Simulation summary

Sc3Te2Se2 (C2/m), face: (3 1 -1) | r²SCAN | minimum surface energy among terminations of the (31−1) plane: 0.38 J/m2 | work function of the most stable (31−1) termination: 3.99 eV